formula, system, functional, remark, core-level In 3d binding-energy shift (relative to its element's mean in the defect-free film) [eV]
amorphous phase of InGaZnO4 (270 K/ps quench), "In atom (with a share of the trapped electrons; neighbours O at 2.16, 2.22, 2.23 and 2.34 Å; nearest metal Zn at 2.61 Å; 1.88 Å from the defect) at an O vacancy holding one H (charge -1; as H on metal; the missing O was bonded to 2 In and 1 Ga; nearest metals Zn at 1.5 Å, In at 1.9 Å, Zn at 2.1 Å, Zn at 2.6 Å and Ga at 3.0 Å)", r²SCAN ΔSCF, "not checked against measurements; a learned potential made the glass; metals trap two of the electrons, and in HSE06 such forms are almost never as stable as charge +1; includes a lasting rearrangement of the glass; without the cell's charged background, about 0.2 eV higher per unit of positive charge", -0.10